First-principles data

DFT (r2SCAN) predicts that Sr3Pb2Ti6SnO18 (Cm) has a density of 5.81 g/cm³, a decomposition energy ΔEd (compound minus competing phases) of 23 meV/atom and an atomisation energy per atom of 6.10 eV per atom.
r2SCAN+rVV10 predicts that Ca4O5Sn (#87) has a density of 4.19 g/cm³, a decomposition energy ΔEd (compound minus competing phases) of 160 meV/atom and an atomisation energy per atom of 5.45 eV per atom.
DFT (r2SCAN) predicts that NaYO2 (R-3m) has a density of 4.33 g/cm³, a decomposition energy ΔEd (compound minus competing phases) of 10 meV/atom and an atomisation energy per atom of 5.76 eV per atom.
DFT (r2SCAN) gives Nb3MoC4 (Pm-3m) a density of 7.96 g/cm³, a decomposition energy ΔEd (compound minus competing phases) of 92 meV/atom, an atomisation energy per atom of 7.35 eV per atom and a DOS at the Fermi level of 0.42 per eV per atom.
DFT (r2SCAN) gives In3Se4 (Fd-3m) a density of 5.65 g/cm³, a decomposition energy ΔEd (compound minus competing phases) of 68 meV/atom, an atomisation energy per atom of 3.09 eV per atom and a DOS at the Fermi level of 0.31 per eV per atom.
DFT (r2SCAN) predicts that As2Si5 (#63) has a density of 3.14 g/cm³, a decomposition energy ΔEd (compound minus competing phases) of 32 meV/atom and an atomisation energy per atom of 4.19 eV per atom.
DFT (r2SCAN) predicts that BGaO3 (#63) has a density of 4.75 g/cm³, a decomposition energy ΔEd (compound minus competing phases) of 55 meV/atom and an atomisation energy per atom of 5.80 eV per atom.
DFT (r2SCAN) predicts that Cd4GeS5Te (#9) has a density of 4.76 g/cm³, a decomposition energy ΔEd (compound minus competing phases) of -3 meV/atom and an atomisation energy per atom of 2.94 eV per atom.
DFT (r2SCAN) predicts that Cs6Cu2Si2Te7Se (Pm) has a density of 4.33 g/cm³, a decomposition energy ΔEd (compound minus competing phases) of 28 meV/atom and an atomisation energy per atom of 3.04 eV per atom.
DFT (r2SCAN) predicts that InGa18AlN20 (Pmm2) has a density of 6.05 g/cm³, a decomposition energy ΔEd (compound minus competing phases) of 18 meV/atom and an atomisation energy per atom of 4.48 eV per atom.
DFT (r2SCAN) predicts that Ca5MgZn8O2N8 (R-3m) has a density of 5.07 g/cm³ and a decomposition energy ΔEd (compound minus competing phases) of 33 meV/atom.
DFT (r2SCAN) gives Be2P2SeSi (#119) a density of 3.07 g/cm³, a decomposition energy ΔEd (compound minus competing phases) of 10 meV/atom and an atomisation energy per atom of 4.20 eV per atom.
r2SCAN+rVV10 predicts that NbRe5Te8 (#1) has a density of 9.56 g/cm³, a decomposition energy ΔEd (compound minus competing phases) of 7 meV/atom and an atomisation energy per atom of 4.89 eV per atom.
DFT (r2SCAN) predicts that Al3CoCu (#12) has a density of 4.85 g/cm³, a decomposition energy ΔEd (compound minus competing phases) of 13 meV/atom, an atomisation energy per atom of 4.24 eV per atom and a DOS at the Fermi level of 0.24 per eV per atom.
DFT (r2SCAN) predicts that BrOY (#129) has a density of 4.85 g/cm³, a decomposition energy ΔEd (compound minus competing phases) of -91 meV/atom and an atomisation energy per atom of 6.00 eV per atom.
rev-vdW-DF2 predicts that ordered Sn0.5Ge0.5Sb0.5P0.5 (#99) has a density of 5.89 g/cm³, a decomposition energy ΔEd (compound minus competing phases) of 79 meV/atom and a DOS at the Fermi level of 0.41 per eV per atom.
optB86b-vdW predicts that BrCsK8 (#156) has a density of 1.32 g/cm³, a decomposition energy ΔEd (compound minus competing phases) of 32 meV/atom and a DOS at the Fermi level of 0.66 per eV per atom.
DFT-PBEsol predicts that Mo2Si (#180) has a density of 8.55 g/cm³, a decomposition energy ΔEd (compound minus competing phases) of 57 meV/atom and a DOS at the Fermi level of 0.61 per eV per atom.
DFT (r2SCAN) gives F4LuRb (#51) a density of 5.23 g/cm³, a decomposition energy ΔEd (compound minus competing phases) of 32 meV/atom and an atomisation energy per atom of 5.36 eV per atom.
r2SCAN+rVV10 predicts that BiCo2InNb2 (#122) has a density of 9.79 g/cm³, a decomposition energy ΔEd (compound minus competing phases) of 54 meV/atom and an atomisation energy per atom of 4.85 eV per atom.
r2SCAN+rVV10 gives Tb2CoGeO6 (P21/c) a density of 8.22 g/cm³ and a decomposition energy ΔEd (compound minus competing phases) of -1 meV/atom.
r2SCAN+rVV10 gives Ba4Pt (Cmmm) a density of 4.71 g/cm³, a decomposition energy ΔEd (compound minus competing phases) of -4 meV/atom, an atomisation energy per atom of 3.44 eV per atom and a DOS at the Fermi level of 0.65 per eV per atom.
r2SCAN+U gives Fe2O5V (#15) a density of 4.90 g/cm³ and a decomposition energy ΔEd (compound minus competing phases) of 30 meV/atom.
DFT (r2SCAN) predicts that Ge2O5Sr (#55) has a density of 5.60 g/cm³, a decomposition energy ΔEd (compound minus competing phases) of 42 meV/atom and an atomisation energy per atom of 5.19 eV per atom.
DFT (r2SCAN) predicts that Li3NO3U (#12) has a density of 5.93 g/cm³ and an atomisation energy per atom of 5.27 eV per atom.
DFT (r2SCAN) gives Ca2C12HF (#187) a density of 2.49 g/cm³, a decomposition energy ΔEd (compound minus competing phases) of 75 meV/atom, an atomisation energy per atom of 6.60 eV per atom and a DOS at the Fermi level of 0.18 per eV per atom.
DFT (r2SCAN) predicts that BiLa4LuO24V6 (#22) has a density of 5.14 g/cm³, a decomposition energy ΔEd (compound minus competing phases) of 10 meV/atom and an atomisation energy per atom of 6.37 eV per atom.
r2SCAN+U gives LiNi4O8 (#12) a density of 4.64 g/cm³ and a decomposition energy ΔEd (compound minus competing phases) of 82 meV/atom.
DFT (r2SCAN) predicts that TmOsH5 (Cmcm) has a density of 10.32 g/cm³ and a decomposition energy ΔEd (compound minus competing phases) of -77 meV/atom.
DFT (r2SCAN) predicts that Li8N12W6Zr (#12) has a density of 9.44 g/cm³, a decomposition energy ΔEd (compound minus competing phases) of 34 meV/atom, an atomisation energy per atom of 5.50 eV per atom and a DOS at the Fermi level of 0.02 per eV per atom.
r2SCAN+U predicts that Ge2NiO7Ti (#1) has a density of 4.79 g/cm³ and a decomposition energy ΔEd (compound minus competing phases) of 41 meV/atom.
DFT (r2SCAN) gives Be4C5Hf3 (#166) a density of 8.79 g/cm³, a decomposition energy ΔEd (compound minus competing phases) of 219 meV/atom, an atomisation energy per atom of 6.50 eV per atom and a DOS at the Fermi level of 0.07 per eV per atom.